DFT results

formula; space group; measured; functional; remark; result
zinc-blende InP; F-43m; formation enthalpy = -88.7 kJ/mol (298 K); r²SCAN+rVV10; -; formation energy -0.35 eV atom⁻¹
hexagonal Rb-Ba-Cu compound Rb3Ba2Cu2; #187; -; r2SCAN meta-GGA; -; formation energy 0.01 eV atom⁻¹
tetragonal BeInAlSiAs4; #82; -; r²SCAN+rVV10; -; "density 4.57 g/cm³; decomposition energy (negative if stable) 29 meV atom⁻¹; cohesive energy per atom 3.78 eV atom⁻¹"
rhombohedral Sc-Zr-Os compound ScZr4Os5(11-23) slab; #166; -; r2SCAN meta-GGA; -; workfunction 3.85 eV
tetragonal zinc cobalt sulfide ZnCoS2; #115; -; r²SCAN+rVV10; -; "density 4.22 g/cm³; decomposition energy (negative if stable) 14 meV atom⁻¹; cohesive energy per atom 3.93 eV atom⁻¹"
rhombohedral BiSn4PTe4; #160; -; HSE06 hybrid DFT; without spin-orbit coupling; computed electronic band gap 0.09 eV
tetragonal Zr-Nb-V-Zn compound Zr2NbVZn; #107; -; DFT (PBEsol); -; net magnetization 0.00 μB per atom
monoclinic SrOs2RhIrB4(001) slab; #3; -; r2SCAN meta-GGA; -; γ_surf 2.08 J m-2